First-principles data

Within r²SCAN+rVV10//rev-vdW-DF2, CHCCCHCO* → CHCCCH* + CO* on Rh(100) (remark: the same calculation in rev-vdW-DF2 missed its lab check) is found to have an ETS − EIS, with the adsorbed reactant as initial state of 0.67 eV.
Within RPBE//rev-vdW-DF2, the step HCOOH* → CHOH* + O* on hfac-precovered Ru(0001) (1.3 hfac/nm²) (1.59 nm² cell, hfac: hexafluoroacetylacetonate) (remark: an adsorbed state may be short-lived) is found to have an ETS − EIS, with the adsorbed reactant as initial state of 1.08 eV.